Formula, Functional, Remark, Adsorption energy from the free atom (negative if bound) [eV]
a single Mo adatom on Cu(100) with Pb in a quarter of its top layer, PBEsol, "the same calculation in r2SCAN+rVV10 missed its lab check on metal adatoms; the adatom is metastable, as it's lower once it enters or rearranges the surface; functionals disagree on its spin; the added element's arrangement is assumed", -2.932